Simulation summary

Crystal	Symmetry	System	Theory	Work function [eV]
MoRu2Ni	Imm2	(100) surface, 6.8 Å film	HSE06 hybrid DFT	4.4